Computed values

Ni12B3P (space group Pm), (010) surface, no spin by PBEsol -> surface energy σ 2.64 J/m^2